Simulation summary

* Ba2YPd3Sb4 (C222), Pb substituting for Sb (site 2 of 3), 1 in 12: N12 density of states within about 0.4 eV of the Fermi level 0.422 states/eV per atom
* HfZrSe2Te2 (P3m1): r²SCAN+D3(BJ)-ATM+SOC (remark: doubtful) density of states within about 0.4 eV of the Fermi level 0.245 states/eV per atom